DFT results

According to MACE-MPA-0 (machine-learned potential), a Gd_La center in La₂Ir₄GaSi₃ [C222] (1 in every 6 substituted) has a ΔE_sub of -0.09 eV. According to LDA, KIrSe₂ [R3̄m] (remark: doubtful: it includes the strain energy of another functional's geometry) has an E_form of -0.66 eV per atom. According to optPBE-vdW, the (0001) surface of Sr2Ca2Zn3 [R-3m] (8.8 Å film) has a surface energy per unit area of 0.34 J m-2. At the r2SCAN level, InSiS3 [P-31m] (remark: doubtful: it includes the strain energy of another functional's geometry) shows an E_form of -0.74 eV per atom. At the PBEsol level, a LaAlWO₆(112̄0) slab [P312] (slab thickness = 5.1 Å) shows a conduction band minimum below the vacuum level of 4.52 eV. At the r2SCAN level, SrPtAgGa2 [P4/nmm] shows an E_form of -0.66 eV per atom. At the HSE06 level, BaYIn₂ [P4/mmm] shows a DOS near EF (about ±0.4 eV) of 0.533 states/eV per atom. At the r2SCAN+rVV10 level, Mo₃VSe₈ [Pmm2] shows a DOS near EF (about ±0.4 eV) of 0.323 states/eV per atom. At the HSE06 level, a Sc₃S₂(112̄0) slab [R3̄m] (slab thickness = 7.1 Å) shows a DOS near EF (about ±0.2 eV) of 0.565 states/eV per atom. According to r2SCAN+D3(BJ), a neutral W vacancy (site 3 of 4) in Ta2NbW4 [Cm] (28-atom cell, from the pure elements) has an E_form of 4.35 eV. According to PBEsol, HfPd₆Zn₅ [Cmmm] has an elastic Debye temperature θD of 319.6 K. According to SevenNet-0 (machine-learned potential), the (100) facet of orthorhombic gersdorffite (NiAsS) (slab thickness = 5.6 Å) has a surface energy per unit area of 0.34 J m-2.